Task: estimate the vdW-DF-cx result for MnFeSe<sub>2</sub> (P-4m2, No. 115) (on the lattice of MnFeS2) (remark: doubtful).
Answer: total magnetic moment per atom 0.4 μ_B/atom